{"formula": "nitrided SiO2 on Si(001)", "case": "Si atom (bonded to 1 H at 1.51 Å, 1 O at 1.64 Å and 2 Si at 2.34 Å; bonded to the added H; 1.3 Å into the Si from the interface) at a regular Si-Si bond with added 2 H (charge 0; 1.3 Å into the Si from the interface) in a stack", "xc": "PBEsol ΔSCF on HSE06 geometries", "remark": "atoms' shifts narrowly missed their lab check; one small model of the interface; the frozen core made Si's shifts 12% too large in test molecules", "Si 2p core-level shift relative to the mean binding energy inside defect-free Si [eV]": 1.07, "initial-state term of the Si 2p XPS chemical shift, measured from the mean peak position within the Si layer of the defect-free model [eV]": 0.63, "Si 2p final-state shift, referenced to the mean peak position in the interior of the pristine Si [eV]": 0.44}